Calculated properties

Q: What does r2SCAN give for cleavage along a (111) plane decorated with H interstitials in cubic Si (Fd-3m, cubic) (hydrogen sheet concentration 15.61/nm², equivalent to 2 in each primitive planar cell, neutral supercell, split at an interlayer distance of 2.36 Å) (remark: the guests by themselves already part the crystal; on a k-mesh that may miss the band edges)?
A: The theoretical band gap (at a rigid opening of 0.25 Å) is 1.05 eV, the theoretical band gap (at a rigid opening of 0.45 Å) is 1.05 eV, the theoretical band gap (at a rigid opening of 0.6 Å) is 1.05 eV, the theoretical band gap (at a rigid opening of 0.65 Å) is 1.05 eV, the theoretical band gap (at a rigid opening of 0.9 Å) is 1.05 eV and the theoretical band gap (at a rigid opening of 1.4 Å) is 1.05 eV.

Q: What does HSE06 on r2SCAN geometries give for monoclinic Ga2O3 (C2/m, monoclinic) (β-Ga2O3 type, a > c > b, monoclinic angle 104°, [101] tension, other stress components relaxed) (remark: on a coarse k-mesh that may miss the band edges)?
A: The band gap (at r2SCAN's highest stress) is 3.63 eV.

Task: estimate the HSE06 on r2SCAN geometries result for cubic GaAs (F-43m, cubic) (under (110)[001] shear, all other stress components relaxed) (remark: on a coarse k-mesh that may miss the band edges).
Answer: band gap (at r2SCAN's highest stress) 0.00 eV

Q: What does HSE06 give for the Σ3 (111)[1-10] symmetric tilt grain boundary in diamond-cubic Ge (remark: from thin grains and few k-points, so it can be tenths of an eV off)?
A: The theoretical band gap is 0.71 eV, the highest occupied level relative to the bulk valence band maximum is -0.01 eV and the lowest empty level relative to the bulk conduction band minimum is 0.01 eV.